{"formula": "pristine molybdenum (110) surface", "case": "one impact of a neutral 25 eV Cl atom, incident along the normal, on a line that passes 0.87 Å from Mo at the top and 0.84 Å from Mo 2.1 Å below the top, slab at 0 K", "xc": "r2SCAN molecular dynamics", "remark": "one trajectory, not a mean", "maximum depth reached by the incident Cl (zero at the highest slab atom, positive into the slab) [angstrom]": -0.85, "closest-approach distance r_min of the projectile to any molybdenum atom [angstrom]": 1.52, "highest recoil energy among the slab's molybdenum atoms [eV]": 10.75}
{"formula": "bare Cu(111)", "case": "one impact of a neutral 5 eV Cl atom, incident along the normal, aimed at a point 0.1 Å from the highest Cu atom, on a line that passes 0.10 Å from Cu at the top and 1.36 Å from Cu 2.1 Å below the top, slab at 0 K", "xc": "r2SCAN molecular dynamics", "remark": "one trajectory, not a mean", "maximum depth reached by the incident Cl (zero at the highest slab atom, positive into the slab) [angstrom]": -1.49, "closest-approach distance r_min of the projectile to any copper atom [angstrom]": 1.55}
{"formula": "clean m-HfO2(-111)", "case": "one impact of a neutral 25 eV Cl atom, incident along the normal, on a line that passes 0.80 Å from O 1.2 Å below the top and 1.59 Å from Hf 1.2 Å below the top, slab at 0 K", "xc": "r2SCAN molecular dynamics", "remark": "one trajectory, not a mean", "maximum depth reached by the incident Cl (zero at the highest slab atom, positive into the slab) [angstrom]": 0.94, "closest-approach distance r_min of the projectile to any hafnium atom [angstrom]": 1.80, "closest-approach distance r_min of the projectile to any oxygen atom [angstrom]": 1.48, "highest recoil energy among the slab's oxygen atoms [eV]": 8.44, "highest recoil energy among the slab's hafnium atoms [eV]": 3.09}